{"compound": "Ir(111) with a quarter monolayer of O adsorbed at fcc hollows in a (2×2) pattern", "system": "surface Ir atom (bonded to 9 Ir, and to N of the adsorbate; 1.2 Å below the adsorbate-free surface's top heavy atom) beside intact adsorbed NH2, coverage 0.98 per nm²", "method": "PBEsol ΔSCF on r²SCAN+rVV10 geometries", "Ir 4f7/2 BE (vs. E_F, one-point calibration to experiment) [eV]": 60.55, "binding energy offset of the iridium 4f7/2 photoemission peak from the substrate's own peak [eV]": -0.26}